Compound & System & Functional & Remark & Final-state energy with products adsorbed, relative to reactants at infinite separation [eV] & Reaction energy from the separated reactants to the separated products [eV] \\
\hline
amorphous HfO2 with 6.7 OH per nm² & reaction [C6H6N]* + Hf(NO3)4 → NO3* + [C6H6N]Hf(NO3)3 at a full inhibitor layer of aniline (bound by aniline + OH* → C6H6N* + H2O; 4.2 per nm²), 1.19 nm² cell & rev-vdW-DF2//r2SCAN+rVV10 & not checked against measurements; one patch of a glass that a learned potential made & -0.68 & 0.79 \\